At the r²SCAN+D3(BJ) level, AgCuCl2 (space group P4/mmm, No. 123) (remark: doubtful: it includes the strain energy of another functional's geometry) shows a formation energy of -0.46 eV/atom. At the SevenNet-l3i5 (machine-learned potential) level, Hg3Se2Te (space group Imm2, No. 44) shows a formation energy of -0.19 eV/atom.